{"formula": "(10-10) BaO surface", "sg": "P63/mmc", "case": "film 7.8 angstroms in thickness", "measured": "BaO (Fm-3m): electron affinity = 1 eV", "xc": "HSEsol", "EA [eV]": 0.9}
{"formula": "Zn3S2Se", "sg": "P3m1", "case": "Cl substituting for Se, 1 in every 4 substituted", "xc": "PBEsol+D3(BJ)+U", "calculated widest DOS gap near the Fermi level E_F [eV]": 1.818, "calculated HOMO-LUMO energy gap ΔE_HL [eV]": 0.000}